First-principles data

| formula | system | theory | remark | result |
|---|---|---|---|---|
| amorphous In-Ga-Zn-O (In:Ga:Zn = 4:1:1) | In atom (bonded to 6 O; 3.84 Å from the defect) at an O vacancy holding one H (charge +1; as H on metal; the missing O was bonded to 4 In; nearest metals In at 2.1 Å, In at 2.2 Å, In at 2.3 Å, In at 2.8 Å and In at 3.8 Å) | LAK on r2SCAN geometries | such values missed their lab check, which had only other elements; a learned potential made the glass | quadrupole coupling C_Q of ¹¹⁵In 225 MHz |
| CC(CF3)O(a) → CF3CO(a) + C(a) on the iridium (100) surface | - | harmonic transition-state theory on r2SCAN+rVV10//rev-vdW-DF2 | the same calculation in rev-vdW-DF2 missed its lab check on barriers | log10 of the forward rate constant in s⁻¹ (200 °C) 3.7; log10 of the forward rate constant in s⁻¹ (300 °C) 5.4; log10 of the forward rate constant in s⁻¹ (400 °C) 6.5; log10 of the backward rate constant in s⁻¹ (300 °C, per site at unit coverages) -3.9 |